compound  space group  case  theory  remark  result
Ba1 Co1 O2(10-10) surface  P3_121  11.5 Å film  GAM  -  electronic DOS in a window of about ±0.2 eV centered on the Fermi energy 0.694 states/eV per atom; spin polarization near EF -100 %; largest local magnetic moment (spin contribution) 2.445 μB
InGaAs2  R-3m  (11-20) surface, 5.8 Å film  PBEsol  -  electronic DOS in a window of about ±0.2 eV centered on the Fermi energy 0.412 states/eV per atom
Al1 Pd2 Sc1 Sr1(100) surface  I-4m2  8.5 Å film  r2SCAN+D3(BJ)-ATM  doubtful  electronic DOS in a window of about ±0.2 eV centered on the Fermi energy 0.721 states/eV per atom
Co2Ni2Cu  -  (10-10) film, about 8 Å thick (on the ordered crystal's own axes), with Ir for the outermost Ni  PBEsol  -  electronic DOS in a window of about ±0.2 eV centered on the Fermi energy 1.037 states/eV per atom; spin polarization near EF -57.53 %; largest local magnetic moment (spin contribution) 1.930 μB
Pt1 Rh1 Sc1 Sn1(100) surface  I-4m2  8.4 Å film  LDA  -  electronic DOS in a window of about ±0.2 eV centered on the Fermi energy 0.650 states/eV per atom
Nb3 Ti3 Zr1  -  (001)-cut slab, about 15 Å thick (on the ordered crystal's own axes), with Ta for the outermost Zr  HSE12s  -  electronic DOS in a window of about ±0.2 eV centered on the Fermi energy 1.081 states/eV per atom
Ga2 In2 La3(001) surface  C2/m  7.8 Å film  optPBE-vdW  -  electronic DOS in a window of about ±0.2 eV centered on the Fermi energy 1.089 states/eV per atom
Cu1 Fe4 Hf5(101) surface  P4/mmm  9.1 Å film  LDA  -  electronic DOS in a window of about ±0.2 eV centered on the Fermi energy 0.860 states/eV per atom
Cu1 Pd2 Ta1(110) surface  P4/mmm  10.0 Å film  rMS-RPBEl  -  electronic DOS in a window of about ±0.2 eV centered on the Fermi energy 0.624 states/eV per atom
Au1 Cu4(110) surface  I4/mmm  7.7 Å film  r²SCAN  -  electronic DOS in a window of about ±0.2 eV centered on the Fermi energy 0.284 states/eV per atom
Ag1 La1 Mg1 Y1  P4mm  -  r²SCAN  -  electronic DOS in a window of about ±0.2 eV centered on the Fermi energy 0.921 states/eV per atom; average band velocity magnitude at EF 2.748 10⁵ m/s
Cu1 La2 Pd2(100) surface  Immm  9.1 Å film  HISS+SOC  -  electronic DOS in a window of about ±0.2 eV centered on the Fermi energy 0.641 states/eV per atom
Ag2 Ba1 Ge2  -  (100)-cut slab, about 9 Å thick  PBEsol  doubtful  electronic DOS in a window of about ±0.2 eV centered on the Fermi energy 0.432 states/eV per atom
Au2 Co1 Cu1 Sn4(11-20) surface  P3m1  8.2 Å film  r²SCAN  -  electronic DOS in a window of about ±0.2 eV centered on the Fermi energy 0.603 states/eV per atom
Al1 Co1 Ti1(10-10) surface  P-62m  19.9 Å film  PBEsol  -  electronic DOS in a window of about ±0.2 eV centered on the Fermi energy 0.698 states/eV per atom; spin polarization near EF 6.37 %; largest local magnetic moment (spin contribution) 0.273 μB
Co3PdNi3  I4mm  (100) surface, 6.3 Å film  r²SCAN  -  electronic DOS in a window of about ±0.2 eV centered on the Fermi energy 0.965 states/eV per atom; spin polarization near EF -69.61 %; largest local magnetic moment (spin contribution) 2.168 μB